Crystal; Symmetry; System; Method; Result
β1-Ni3Si; -; -; r2SCAN; mean atomic volume 10.4 Å³/atom
calcium magnesium selenide (CaMg2Se3); No. 164; -; HSE06; mean atomic volume 22.2 Å³/atom
AuGeLa2SiZn; No. 187; 1 + 1 superlattice; SOGGA; formation enthalpy -0.79 eV atom⁻¹
Ti2GaZn3; R-3m; -; LDA; "electronic density of states near the Fermi level (within about 0.4 eV) 0.969 states/eV per atom; highest spin magnetic moment among all atomic sites 0.000 μB"